Nb2Ta2CaNa2O8 (Amm2, orthorhombic)
functional: DFT (r2SCAN)
net moment: 0.00 μB per atom

ordered Be2PdSe2.5S0.5 (201) surface (P-4m2, tetragonal)
functional: DFT (r2SCAN)
remark: may be polar
surface energy: 0.70 J/m²

α-molybdenum trioxide
functional: r2SCAN+rVV10
density: 4.83 g/cm³
energy above competing phases: 24 meV/atom
cohesive energy: 5.71 eV/atom
measured: density 4.692 g/cm³ (orthorhombic), cohesive energy 2136 kJ/mol (orthorhombic, atomization energy at 0 K)

ZnAl2S4 (Fd-3m)
functional: r2SCAN+rVV10
shear modulus: 51 GPa
Young's modulus: 130 GPa

Ba3ScRuO6 (R-3c)
functional: DFT (r2SCAN)
volume: 15.5 Å³ per atom

Al4NiZnO8 (F-43m, cubic)
functional: r2SCAN+U
energy of formation: -2.86 eV per atom

Ga10MgLiO16 (C2221, orthorhombic)
functional: DFT (r2SCAN)
energy of formation: -2.13 eV per atom

ZnB4N4 (P-3m1)
functional: DFT (r2SCAN)
energy of formation: -1.21 eV per atom

Mg2RuIrO6 (R3)
functional: DFT (r2SCAN)
volume: 10.4 Å³ per atom

AlBe3CuO5 (P3m1, trigonal)
functional: DFT (r2SCAN)
shear modulus: 125 GPa
Young's modulus: 313 GPa

KCu2ScB2S6 (P-3), gap: HSE06, wavelength: 589, thickness: 500
functional: r2SCAN with independent particles and HSE06's gap, where absorption reaches 1 per μm
photon energy at which absorption reaches 1 per μm: 2.90 eV

LiW2O4IBr4 (P-1)
functional: r2SCAN+rVV10
density: 5.37 g/cm³
cohesive energy: 4.62 eV/atom

AlLaSrSiO6 (F-43m, cubic), temperature: 300
functional: DFT (r2SCAN)
lattice thermal conductivity along c at 300 K by the Boltzmann equation in r2SCAN: 13.16 W/(m K)

TaSb3O8 (P-1, triclinic), gap: G0W0
functional: G0W0@r2SCAN
theoretical least direct gap by G0W0, before the exciton: 4.46 eV

Tl3AsTe3 (111) surface (P213, cubic)
functional: r2SCAN+rVV10
surface energy: 0.32 J/m²

Ni2Ag3LiO6 (C2/m, monoclinic), temperature: 300
functional: r2SCAN+U
lattice thermal conductivity along c at 300 K by the Boltzmann equation in r2SCAN+U: 32.33 W/(m K)

Zr3Nb4In (P4/mmm)
functional: r2SCAN+rVV10
bulk modulus: 128 GPa

CdCa4O5 (I4/m, tetragonal)
functional: G0W0@r2SCAN
lifetime of electrons 15 eV above the conduction bottom by G0W0: 1.08 fs

MoTiC2 (P63/mmc, hexagonal), spin-orbit: if heavy
functional: phonons alone in r2SCAN, at 300 K
phonon-limited resistivity at 300 K: 48.82 μΩ cm
mean free path of electrons at 300 K in r2SCAN, with any correction for spin-orbit coupling: 10.9 nm

CsLiGa2S2Br4 (P1), (1-20) surface
functional: DFT (r2SCAN)
surface energy: 0.23 J/m²

SiAs2Se4 (Pccm, orthorhombic)
functional: DFT (r2SCAN)
contrast of the reflectance between polarisations at 633 nm: 64 points

skutterudite Co2Ge3Te3
functional: DFT (r2SCAN)
net moment: 0.00 μB per atom

CuBF5 (P21/c, monoclinic)
functional: r2SCAN+U+rVV10
shear modulus: 15 GPa
Young's modulus: 36 GPa

NH4MgF3 (P-4m2)
functional: DFT (r2SCAN)
distance of the first peak above the first inflection: 0.5 eV